compound, space group, system, theory, result
MgNiTi2O6, R3, at 600 K, r2SCAN+U, κ_lat 5.2 W/(m K); κL (isotopically pure) 5.3 W/(m K); lattice thermal conductivity κL for 100 nm grains 4.0 W/(m K); lattice thermal diffusivity 1.4 mm²/s; constant-volume volumetric heat capacity ρc_v 3.74 MJ/(m³ K); Cv-weighted anharmonic phonon linewidth as % of frequency 4.5
rhombohedral CdInPS, R3m, absolute temperature 300 K, r2SCAN+rVV10, κph ∥ a 18 W/(m K); lattice thermal conductivity along the b axis 18 W/(m K); LTC along the c-axis 16 W/(m K)
CaBiO(PO4), P-1, at 300 K, r2SCAN, κ_lat 2.7 W/(m K); κL (isotopically pure) 2.7 W/(m K); lattice thermal conductivity κL for 100 nm grains 2.1 W/(m K); lattice thermal diffusivity 1.3 mm²/s; constant-volume volumetric heat capacity ρc_v 2.14 MJ/(m³ K); Cv-weighted anharmonic phonon linewidth as % of frequency 3.0
triclinic YVSe4, P-1, absolute temperature 600 K, r2SCAN+rVV10, κph ∥ a 1.1 W/(m K); lattice thermal conductivity along the b axis 0.87 W/(m K); LTC along the c-axis 0.41 W/(m K)